First-principles data

formula  symmetry  system  method  remark  result  measured
LaBi2O4Cl  No. 123  -  r²SCAN  -  compression modulus 70 GPa  -
Sc2Se2S  Fddd  -  r²SCAN+rVV10  -  magnetization M 0.00 μB per atom  -
Ni2RhP  No. 63  -  r²SCAN  -  magnetization M 0.00 μB per atom  -
Na2BSO4F3  P-1  -  diffusion Monte Carlo on cohesion (with LDA's fixed nodes)  -  diffusion Monte Carlo cohesive energy 4.70 eV per atom  -
MgB4  No. 62  -  r²SCAN+rVV10  -  compression modulus 166 GPa  -
NaCo4B4  No. 86  -  r²SCAN  -  modulus of rigidity 126 GPa; modulus of elasticity 313 GPa  -
CaRh5As3(021)  No. 63  -  r²SCAN  -  work function φ 4.08 eV  -
K2TeBr4  No. 139  -  r²SCAN+rVV10  -  volume 34.4 Å³/atom  -
NiSb2O4  P42/mbc  (210) surface  r²SCAN+U  -  surface energy 0.50 J m-2  -
perovskite NaWO3  -  -  r²SCAN  -  compression modulus 231 GPa  -
HgBeTe2  I-42d  -  HSE06, with r²SCAN's spin-orbit correction  -  calculated cell absorber Eg 1.61 eV  -
BaSn2Cl6  No. 162  -  r²SCAN+rVV10  -  volume 33.1 Å³/atom  -
Mg3TeO6(11-20)  No. 148  -  r²SCAN  -  surface energy 1.32 J m-2  -
Al4B6O15  R3  -  G₀W₀@r²SCAN, before the exciton  -  calculated G0W0 band gap without excitonic effects 9.35 eV  -
Bi2Cu4O5  No. 52  -  derived from DFT (r²SCAN)  -  band gap of the r2SCAN starting point for G0W0 1.33 eV  -
In4As3Te  No. 121  -  the RPA on the bulk modulus (on r²SCAN's orbitals)  -  bulk modulus in the random-phase approximation 47.1 GPa  -
MgIn2GeN4  No. 121  -  r²SCAN  -  magnetization M 0.00 μB per atom  -
TiV2O7  Pa-3  -  HSE  -  calculated energy band gap 3.49 eV  -
Sr2Au3Ga5  No. 72  -  r²SCAN  -  compression modulus 73 GPa  -
KO3  No. 140  -  the RPA on the spins' coupling  too small to rank the orders  absolute RPA energy difference between the ferromagnetic state and the lowest-energy competing magnetic order 0.8 meV per magnetic atom  -
Ga2GeO5  No. 2  -  r²SCAN+rVV10  -  volume 10.4 Å³/atom  -
VCoIr  P63/mmc  -  r²SCAN  -  site magnetic moment (max.) 1.27 μ_B; μ0M 0.00 T; magnitude of the spin polarisation P at the Fermi energy 0.00 %  -
ordered CdSnSb1.5P0.5(110)  No. 5  -  r²SCAN+rVV10  -  surface energy 0.61 J m-2  -
Mn2AlC  No. 194  -  PBEsol+DMFT at 600 K with a fixed double counting, paramagnetic  -  paramagnetic DMFT band gap 0.0 eV; correlation-induced mass enhancement calculated with DMFT 3.90; γ_DMFT per f.u. 104.4 mJ/(mol K²); largest instantaneous local magnetic moment along one axis from DMFT 2.39 μ_B; long-time local moment from DMFT 1.54 μ_B  -
FeCr2O4  No. 141  -  r²SCAN+U  -  ρ 5.02 g/cm3; decomposition energy ΔEd (compound minus competing phases) -50 meV per atom  FeCr2O4 (Fd-3m): density = 5.08 g/cm³
NbAg2(10-11)  No. 191  -  r²SCAN  -  surface energy 1.55 J m-2  -
GeSe  No. 63  -  r²SCAN+rVV10  -  E_form -0.21 eV per atom  GeSe (Pnma): formation enthalpy = -50.3 kJ/mol (298.15 K)
Mg3BN3  No. 123  -  r²SCAN  -  r2SCAN-calculated ε_inf 4.64  -
MnSc2O4  No. 227  -  r²SCAN+U  -  ρ 4.01 g/cm3; decomposition energy ΔEd (compound minus competing phases) 0 meV per atom  -
orthorhombic Sr2SiO4  -  -  HSE  -  calculated energy band gap 6.24 eV  -
Sr3ZnAs2O9  No. 164  -  r²SCAN  -  modulus of rigidity 93 GPa; modulus of elasticity 231 GPa  -
Ca3SiBr2  No. 12  -  r²SCAN+rVV10  -  ρ 2.96 g/cm3; decomposition energy ΔEd (compound minus competing phases) 29 meV per atom; cohesive energy 3.81 eV per atom  -